compound	symmetry	system	experiment	method	remark	result
orthorhombic Ti<sub>3</sub>Mo<sub>5</sub>N<sub>8</sub>	Pmm2	ε_[001] = +3%, uniaxial	-	revPBE	-	DOS within ~0.4 eV of E<sub>F</sub> 0.343 states/eV per atom
SnBiSbSe<sub>4</sub>	-	2D form	-	HSE03	-	calculated band gap E<sub>g</sub> 0.7 eV
trigonal GeSiC<sub>2</sub>	P3m1	+1% (0001) biaxial strain	-	PBEsol	-	lattice constant a 3.181 Å; c-axis lattice parameter 10.31 Å; volumetric mass density 4.586 g/cc; average nearest-neighbour interatomic distance 1.921 Å; shortest Ge nearest-neighbour distance 1.957 Å; maximum first-shell bond length around germanium 1.996 Å
TaMoN	R3m	-	-	LDA	-	DOS within ~0.2 eV of E<sub>F</sub> 0.577 states/eV per atom; Fermi-surface average of v<sub>F</sub> 4.201 10⁵ m/s
orthorhombic SnPbS<sub>2</sub>	Imma	-	-	r2SCAN	doubtful: it includes the strain energy of another functional's geometry	energy relative to the P4/mmm ordering -0.034 meV/atom
Ca2AuN	Fm-3m	-	-	PBEsol	doubtful: the gap is so narrow that the bands may be inverted	CBM effective mass 0.15 m0
Bi<sub>2</sub>Se<sub>3</sub>	-	2D form, biaxially strained in plane by +1%	-	PBE	-	total energy per atom referenced to zero strain 1.230 meV/atom; mean normal membrane stress (tension positive) 0.785 N/m
AuFeOSe	Cmme	-	-	PBE	-	magnetization M 0.0 μB per atom
tetragonal Cu<sub>4</sub>SbAs	P4mm	ε_[100] = -1%, uniaxial	-	PBEsol	-	DOS within ~0.2 eV of E<sub>F</sub> 0.316 states/eV per atom; total energy per atom referenced to zero strain 0.573 meV/atom; uniaxial stress (+ tensile, − compressive) -1.164 GPa
wurtzite ZnSe	P63mc	-	band gap = 2.8 eV (wurtzite)	GW (G₀W₀@PBE)	-	calculated band gap E<sub>g</sub> 2.4 eV
hexagonal Be<sub>5</sub>Hf	P6/mmm	-	density = 6.006 g/cm³ (X-ray density), a = 4.534, c = 3.471 Å (CaZn5 type, X-ray diffraction)	PBE	-	volumetric mass density 6.090 g/cc; average nearest-neighbour interatomic distance 2.234 Å; lattice constant a 4.525 Å; c-axis lattice parameter 3.437 Å; average of the 18 shortest interatomic distances from the Hf site 2.765 Å
tetragonal Sr<sub>2</sub>HfSnO<sub>6</sub>	P4/mmm	P4mm symmetry prior to optimization	-	RPBE	-	calculated band gap E<sub>g</sub> 2.9 eV
hexagonal MnMoN<sub>2</sub>	P-6m2	-	-	PBEsol	not the ground state	DOS within ~0.2 eV of E<sub>F</sub> 0.512 states/eV per atom; Fermi-surface average of v<sub>F</sub> 1.800 10⁵ m/s; spin polarization near the Fermi level 53.65 %; maximum local spin moment 2.721 μB
InGaAl₄N₆	P3m1	-	-	HSE06@PBE	-	calculated band gap E<sub>g</sub> 2.6 eV
orthorhombic GeSiCSn	Pmm2	-	-	PBEsol	-	DOS within ~0.2 eV of E<sub>F</sub> 0.267 states/eV per atom; Fermi-surface average of v<sub>F</sub> 8.362 10⁵ m/s
orthorhombic MnFe<sub>2</sub>	Fmmm	-4.5% (001) biaxial strain	-	PBEsol	-	maximum first-shell bond length around manganese 2.429 Å; ε<sub>⊥</sub> (normal to the (001) plane) 3.116 %
monoclinic Nb<sub>3</sub>ZrN<sub>4</sub>	C2/m	same cell size and shape as Hf<sub>3</sub>ZrN<sub>4</sub>	-	TPSS	-	DOS within ~0.2 eV of E<sub>F</sub> 0.344 states/eV per atom
NiAgAl2	R3m	-1.5% biaxial strain in the (0001) plane	-	PW91	-	DOS within ~0.2 eV of E<sub>F</sub> 0.471 states/eV per atom; Fermi-surface average of v<sub>F</sub> 5.290 10⁵ m/s; average of the two in-plane principal stresses (tension taken as positive) -3.307 GPa
monoclinic BaBiO<sub>3</sub>	C2/m	+2.4% (010) biaxial strain	-	r2SCAN	-	maximum first-shell bond length around oxygen 2.365 Å; ε<sub>⊥</sub> (normal to the (010) plane) -1.857 %
trigonal Cd<sub>2</sub>HgS<sub>2</sub>Se	P3m1	-	-	Stillinger-Weber (force field)	without LO-TO splitting	highest phonon wavenumber at q = 0 (without LO–TO splitting) 359 cm^-1
monoclinic Ge<sub>3</sub>SiO<sub>8</sub>	P2	-0.5% (001) biaxial strain	-	PET-OMat-S (machine-learned potential)	-	total energy per atom referenced to zero strain 0.627 meV/atom; average of the two in-plane principal stresses (tension taken as positive) -2.232 GPa
trigonal SnZnSeTe	P3m1	-	-	PBE	-	formation enthalpy -0.3 eV per atom
fluorite CdF<sub>2</sub>	-	-	-	PBEsol+D3(BJ)	-	ΔE relative to P6222 -465.9 meV/atom
orthorhombic BaSiO<sub>3</sub>	Amm2	-	-	AM05	-	V/N 13 Å³/atom